First-principles data

CaTiO3 (R-3c) by r2SCAN meta-GGA -> density 4.03 g/cm³; vs experiment: CaTiO3 (orthorhombic, Pnma): density = 4.1 g/cm³
C<sub>7</sub>H<sub>4</sub>IN (P2<sub>1</sub>/c) by r²SCAN+rVV10 -> field gradient Vzz (N) -7.99 ×10²¹ V/m², field gradient's asymmetry (N) 0.11, quadrupole coupling size (N) 3.95 MHz, highest NQR line (N) 3.07 MHz, field gradient Vzz (I) 109 ×10²¹ V/m², field gradient's asymmetry (I) 0.10
La2Ni8P (Amm2) by r2SCAN meta-GGA -> largest spin moment within a sphere 0.33 μB
V<sub>4</sub>Cr<sub>2</sub>C<sub>3</sub>As<sub>3</sub> (C2/c) by r2SCAN meta-GGA -> nearest neighbours (V–C) 2.05 Å, nearest neighbours (Cr–C) 2.07 Å, nearest neighbours (Cr–As) 2.49 Å
C10H14O2 (P21) by r²SCAN+rVV10 -> energy above hull 120 meV/atom, cohesive energy 4.69 eV/atom, density 1.26 g/cm³
PtPbO4 (C2/m, #12) by r²SCAN+rVV10 -> calculated least direct gap with spin-orbit coupling 1.64 eV
Cs<sub>6</sub>H<sub>2</sub>BrF<sub>3</sub> (C2/m) by r²SCAN+rVV10 -> formation energy -1.86 eV per atom
LaRu<sub>2</sub>Ga<sub>3</sub> (P6/mmm) by r2SCAN meta-GGA -> states at the Fermi level 0.81 per eV per atom
YAuAl4Ge2 (R-3m) by r2SCAN meta-GGA -> reflectance (450 nm) 51 %, reflectance (550 nm) 51 %, reflectance (633 nm) 45 %, reflectance (650 nm) 45 %
ScNiPtGa (P-6m2) by r2SCAN meta-GGA -> mean Bader basin volume (Sc) 10.5 Å³, mean Bader basin volume (Ni) 15.2 Å³, mean Bader basin volume (Pt) 22.9 Å³, mean Bader basin volume (Ga) 14.3 Å³
Fr<sub>2</sub>AgScF<sub>6</sub> (Fm-3m) by r2SCAN meta-GGA -> mean Bader basin volume (Fr) 35.2 Å³, mean Bader basin volume (Ag) 19.5 Å³, mean Bader basin volume (Sc) 8.1 Å³, mean Bader basin volume (F) 14.7 Å³
plutonium triiodide (R-3) by HSE06 hybrid DFT -> calculated band gap 2.73 eV